MgRh6In5 in Cmmm
functional: r2SCAN
mean Bader basin volume V_Bader of Mg: 5.3 Å3
mean Bader basin volume V_Bader of Rh: 19.0 Å3
mean Bader basin volume V_Bader of In: 15.0 Å3

tetragonal Ag₂HgSiSe₄ in I4̄2m
functional: r2SCAN+rVV10
mean Bader basin volume V_Bader of Ag: 23.2 Å3
mean Bader basin volume V_Bader of Hg: 26.9 Å3
mean Bader basin volume V_Bader of Si: 8.9 Å3
mean Bader basin volume V_Bader of Se: 30.3 Å3

ZrBeGe in P63/mmc
functional: r2SCAN
mean Bader basin volume V_Bader of Zr: 14.8 Å3
mean Bader basin volume V_Bader of Be: 4.1 Å3
mean Bader basin volume V_Bader of Ge: 26.5 Å3

C7H6BrNO in P212121
functional: r2SCAN+rVV10
mean Bader basin volume V_Bader of C: 10.4 Å3
mean Bader basin volume V_Bader of H: 5.4 Å3
mean Bader basin volume V_Bader of O: 14.9 Å3
mean Bader basin volume V_Bader of N: 13.2 Å3
mean Bader basin volume V_Bader of Br: 35.7 Å3

CaPd6Bi in P4/mmm
functional: r2SCAN
mean Bader basin volume V_Bader of Ca: 11.3 Å3
mean Bader basin volume V_Bader of Pd: 17.8 Å3
mean Bader basin volume V_Bader of Bi: 18.4 Å3

tetragonal Zr₅TaSi₄ in P4/m
functional: r2SCAN
mean Bader basin volume V_Bader of Zr: 15.6 Å3
mean Bader basin volume V_Bader of Ta: 20.3 Å3
mean Bader basin volume V_Bader of Si: 20.9 Å3

C26H26Br2CuN6O2S2 in P-1
functional: r2SCAN+rVV10
mean Bader basin volume V_Bader of Br: 40.3 Å3

YPd15Sb4 in P4/mmm
functional: r2SCAN
mean Bader basin volume V_Bader of Y: 13.1 Å3
mean Bader basin volume V_Bader of Pd: 16.4 Å3
mean Bader basin volume V_Bader of Sb: 17.4 Å3

tetragonal NiSn₂Te₂F₂ in P4̄m2
functional: r2SCAN
mean Bader basin volume V_Bader of Ni: 14.9 Å3
mean Bader basin volume V_Bader of Sn: 20.6 Å3
mean Bader basin volume V_Bader of Te: 32.7 Å3
mean Bader basin volume V_Bader of F: 13.4 Å3

hexagonal DyPdZn in P6̄2m
functional: r2SCAN
mean Bader basin volume V_Bader of Dy: 16.8 Å3
mean Bader basin volume V_Bader of Pd: 23.6 Å3
mean Bader basin volume V_Bader of Zn: 17.4 Å3

tetragonal ordered Ba₀.₇₅Sr₀.₂Ca₀.₀₅ in P4/mmm
functional: r2SCAN
mean Bader basin volume V_Bader of Ba: 58.2 Å3
mean Bader basin volume V_Bader of Sr: 70.9 Å3
mean Bader basin volume V_Bader of Ca: 78.5 Å3

orthorhombic Zr₂Ge in Pnma
functional: r2SCAN
mean Bader basin volume V_Bader of Zr: 17.9 Å3
mean Bader basin volume V_Bader of Ge: 25.5 Å3

monoclinic SrSbAs in Cm
functional: r2SCAN+rVV10
mean Bader basin volume V_Bader of Sr: 19.6 Å3
mean Bader basin volume V_Bader of Sb: 35.5 Å3
mean Bader basin volume V_Bader of As: 31.1 Å3

orthorhombic LaTa₂N₄ in Cmcm
functional: r2SCAN
mean Bader basin volume V_Bader of La: 16.7 Å3
mean Bader basin volume V_Bader of Ta: 10.3 Å3
mean Bader basin volume V_Bader of N: 12.4 Å3

trigonal RbMgScCl₆ in P3̄1c
functional: r2SCAN+rVV10
mean Bader basin volume V_Bader of Rb: 28.6 Å3
mean Bader basin volume V_Bader of Mg: 5.5 Å3
mean Bader basin volume V_Bader of Sc: 9.6 Å3
mean Bader basin volume V_Bader of Cl: 33.0 Å3

tetragonal FeNi₆Sb in P4/mmm
functional: r2SCAN
mean Bader basin volume V_Bader of Fe: 10.2 Å3
mean Bader basin volume V_Bader of Ni: 11.3 Å3
mean Bader basin volume V_Bader of Sb: 16.2 Å3

SnP2O6 in Cc
functional: r2SCAN
mean Bader basin volume V_Bader of Sn: 25.6 Å3
mean Bader basin volume V_Bader of P: 3.0 Å3
mean Bader basin volume V_Bader of O: 17.4 Å3

monoclinic CoTh₂Br₂ in C2/m
functional: r2SCAN+rVV10
mean Bader basin volume V_Bader of Co: 22.2 Å3
mean Bader basin volume V_Bader of Th: 24.2 Å3
mean Bader basin volume V_Bader of Br: 36.0 Å3

tetragonal CoPd₅P in P4/mmm
functional: r2SCAN
mean Bader basin volume V_Bader of Co: 11.4 Å3
mean Bader basin volume V_Bader of Pd: 15.8 Å3
mean Bader basin volume V_Bader of P: 12.2 Å3

orthorhombic Ca₈InGa₂ in Immm
functional: r2SCAN
mean Bader basin volume V_Bader of Ca: 18.8 Å3
mean Bader basin volume V_Bader of In: 66.8 Å3
mean Bader basin volume V_Bader of Ga: 61.5 Å3

trigonal Ba₃Fe₂PtO₉ in P3̄m1
functional: r2SCAN+U
mean Bader basin volume V_Bader of Ba: 20.8 Å3
mean Bader basin volume V_Bader of Fe: 7.7 Å3
mean Bader basin volume V_Bader of Pt: 11.1 Å3
mean Bader basin volume V_Bader of O: 12.1 Å3

orthorhombic DyIrGe₂ in Immm
functional: r2SCAN
mean Bader basin volume V_Bader of Dy: 16.3 Å3
mean Bader basin volume V_Bader of Ir: 22.7 Å3
mean Bader basin volume V_Bader of Ge: 18.2 Å3

tetragonal Ho₅Os₄Ge₁₀ in P4/mbm
functional: r2SCAN
mean Bader basin volume V_Bader of Ho: 16.1 Å3
mean Bader basin volume V_Bader of Os: 22.2 Å3
mean Bader basin volume V_Bader of Ge: 19.3 Å3

monoclinic CsAuP₂S₇ in C2/c
functional: r2SCAN+rVV10
mean Bader basin volume V_Bader of Cs: 37.8 Å3
mean Bader basin volume V_Bader of Au: 21.0 Å3
mean Bader basin volume V_Bader of P: 10.1 Å3
mean Bader basin volume V_Bader of S: 29.8 Å3